Calculated properties

crystal; space group; method; result
MgGa4Al4; I4/mmm; DFT (r2SCAN); "magnitude of the Ga quadrupole coupling constant 9.62 MHz; highest zero-field quadrupole resonance frequency of the Ga nuclei 5.18 MHz; electric field gradient (EFG) Vzz at aluminum nuclei -0.62 ×10²¹ V/m²; ηQ(Al) 0.10; magnitude of the Al quadrupole coupling constant 2.21 MHz; highest zero-field quadrupole resonance frequency of the Al nuclei 0.663 MHz"
VRaS3; #36; DFT (r2SCAN); "occupation n_3d per V atom 3.7; occupied V 3d band center relative to the valence band maximum -2.60 eV; occupation n_3p per S atom 4.9; occupied S 3p band center relative to the valence band maximum -2.81 eV"